Computed values

[r²SCAN+SOC] Ta3NbV2C3 (space group Cm), neutral Ta vacancy (Vac_Ta) (site 3 of 3), 27-atom host supercell: average DOS within approximately ±0.4 eV of the Fermi level = 0.485 states/eV per atom
[SOGGA] Pt7PdGe2Si6 (space group Pm): average DOS within approximately ±0.4 eV of the Fermi level = 0.269 states/eV per atom
[DFT-PBEsol] Ti3Ni13 (space group P-6m2): average DOS within approximately ±0.4 eV of the Fermi level = 1.080 states/eV per atom, degree of spin polarisation around E_F = -20.99 %, largest local magnetic moment (spin contribution) = 0.590 μB
[DFT (LDA)] Pt2CuAl6 (space group Immm): average DOS within approximately ±0.4 eV of the Fermi level = 0.395 states/eV per atom
[DFT-PBEsol] Sr2MgGa3Sn4 (space group P-4m2), neutral Mg antisite on the Sr site (Mg_Sr), 30-atom host supercell: average DOS within approximately ±0.4 eV of the Fermi level = 0.393 states/eV per atom
[DFT (LDA)] V2Ru3Ir3 (space group Pm), neutral Ir vacancy (site 1 of 3), 32-atom cell: average DOS within approximately ±0.4 eV of the Fermi level = 0.962 states/eV per atom
[DFT-HSE06] CuIn (space group P63/mmc), neutral Cu-on-In antisite, 24-atom cell: average DOS within approximately ±0.4 eV of the Fermi level = 0.296 states/eV per atom
[BLYP] α-Ta5Si3 (space group I4/mcm): average DOS within approximately ±0.4 eV of the Fermi level = 0.382 states/eV per atom
[DFT-PBEsol] AuCu3-type YTl3, neutral Y antisite on the Tl site (Y_Tl), 32-atom host supercell: average DOS within approximately ±0.4 eV of the Fermi level = 0.508 states/eV per atom
[DFT-HSE06] AgAu2I4 (space group C2): average DOS within approximately ±0.4 eV of the Fermi level = 0.552 states/eV per atom
[DFT (LDA)] Zr2Ti2VC5 (space group R-3m): average DOS within approximately ±0.4 eV of the Fermi level = 0.277 states/eV per atom
[DFT (LDA)] Ce3SnS8 (space group Pm-3m): average DOS within approximately ±0.4 eV of the Fermi level = 0.747 states/eV per atom